First-principles data

Ni2PtIrSi2 in P4mm, No. 99
functional: HSE
formation energy: -0.69 eV per atom

In2MgSiO6 in R3, No. 146
functional: r²SCAN
density: 6.041 g/cm³
mean distance to the nearest neighbour: 1.891 Å
lattice constant a: 5.165 Å
lattice constant c: 13.49 Å
mean distance from the Mg site to its 3 nearest neighbours: 2.014 Å

SrBa2B2O6 in R-3m, No. 166
functional: rSCAN
calculated smallest direct gap: 4.102 eV

δ-Al3Ni2 in P-3m1, -2% uniaxial strain along [11-20]
functional: HISS
remark: without LO-TO splitting
highest zone-center phonon frequency: 390 cm⁻¹

1T-TiS2 in P-3m1, +2% uniaxial strain along [11-20]
functional: LDA
calculated band gap: 0.00 eV
expt.: unstrained TiS2 (C6 (CdI2 type), P-3m1): optical gap = 0.7 eV (298 K, near-stoichiometric, slightly Ti-rich)

CuZn2GaTe4 in I-42m
functional: HSE
calculated band gap: 1.68 eV

MgZnGa4O8 in R3m
functional: HSE06+BSE
refractive index at 589 nm with excitons: 1.969
expt.: Zn0.5Mg0.5Ga2O4 (alloy, spinel, Fd-3m): refractive index = 2.013 (single crystal, at 300 nm, ellipsometry)

ScAlN2 in P-4m2, -1% biaxial strain in the (110) plane
functional: HSE06+BSE
binding energy of the lowest direct exciton: 0.443 eV
refractive index at 589 nm with excitons: 2.442